Computed values

* Sc3InS (scandium indium sulfide) (R-3m), Ge_In, on 1 of 7 sublattice sites: GGA-PBEsol density of states N(E) averaged over approximately E_F ± 0.4 eV 0.748 states/eV per atom